First-principles data

Task: estimate the r2SCAN result for melilite-type Pr2Be2GeO7 (T/K = 300).
Answer: phonon frequency below which 50% of the heat is carried 55 cm⁻¹ and phonon frequency below which 90% of the heat is carried 131 cm⁻¹

Q: What does r2SCAN give for sodium dimolybdate [Cmce] (T/K = 300)?
A: The phonon frequency below which 50% of the heat is carried is 61 cm⁻¹ and the phonon frequency below which 90% of the heat is carried is 603 cm⁻¹.

Task: estimate the r2SCAN result for skutterudite CeRu4P12 (T/K = 300).
Answer: phonon frequency below which 50% of the heat is carried 107 cm⁻¹ and phonon frequency below which 90% of the heat is carried 212 cm⁻¹

Task: estimate the r2SCAN result for beta-zinc tetraborate (T/K = 600).
Answer: phonon frequency below which 50% of the heat is carried 112 cm⁻¹ and phonon frequency below which 90% of the heat is carried 541 cm⁻¹

Task: estimate the r2SCAN result for ordered Mg0.25Zn0.75S [Pm] (T/K = 300).
Answer: phonon frequency below which 50% of the heat is carried 45 cm⁻¹ and phonon frequency below which 90% of the heat is carried 95 cm⁻¹

Task: estimate the r2SCAN result for Ga2SiSe [I-42d] (at 600 K).
Answer: phonon frequency below which 50% of the heat is carried 50 cm⁻¹ and phonon frequency below which 90% of the heat is carried 119 cm⁻¹

Task: estimate the r2SCAN result for Ba1 Cu7 K3 S6 [C2/m] (T/K = 300).
Answer: phonon frequency below which 50% of the heat is carried 32 cm⁻¹ and phonon frequency below which 90% of the heat is carried 80 cm⁻¹

Task: estimate the r2SCAN+rVV10 result for As4 Be1 Mg1 Sn2 [I-4] (T/K = 300).
Answer: phonon frequency below which 50% of the heat is carried 40 cm⁻¹ and phonon frequency below which 90% of the heat is carried 90 cm⁻¹